## a-InGaZnO4 (low density, 4.75 g/cc), In atom (bonded to 4 O; to 5 O without the defect; 2.43 Å from the defect) at an O vacancy (charge +2; the missing O was bonded to 3 In; nearest metals In at 2.4 Å, In at 2.6 Å, In at 2.9 Å, Zn at 3.1 Å and In at 4.0 Å)
HSE06 on r2SCAN geometries results
remark: such values missed their lab check, which had only other elements; a learned potential made the glass
quadrupole coupling constant C_Q of ¹¹⁵In: 346 MHz

## amorphous indium-gallium oxide (3:1 In:Ga), In atom (bonded to 6 O; 3.88 Å from the defect) at an O vacancy (charge 0; the missing O was bonded to 1 In and 2 Ga; nearest metals Ga at 2.0 Å, In at 2.0 Å, Ga at 2.7 Å, Ga at 3.2 Å and In at 3.5 Å)
LAK on r2SCAN geometries results
remark: such values missed their lab check, which had only other elements; a learned potential made the glass; the sign means little, as η is near 1
quadrupole coupling constant C_Q of ¹¹⁵In: -181 MHz

## am-In2O3, In atom (neighbours O at 2.11, 2.14, 2.14, 2.16 and 2.43 Å; H at 1.89 Å; nearest metal In at 3.23 Å; 1.89 Å from the defect) at interstitial H (charge -1; as H on metal; nearest metals In at 1.9 Å, In at 1.9 Å, In at 2.6 Å, In at 2.6 Å and In at 3.8 Å)
HSE06 on r2SCAN geometries results
remark: such values missed their lab check, which had only other elements; a learned potential made the glass; usually not the lowest form at this charge
quadrupole coupling constant C_Q of ¹¹⁵In: 213 MHz
asymmetry parameter of the nuclear quadrupole interaction: 0.49

## amorphous 1:3:6 indium-gallium-zinc oxide, In atom (bonded to 6 O at 2.11 to 2.36 Å), pristine, quenched model 4
r2SCAN results
remark: such values missed their lab check, which had only other elements; a learned potential made the glass
quadrupole coupling constant C_Q of ¹¹⁵In: 164 MHz
asymmetry parameter of the nuclear quadrupole interaction: 0.43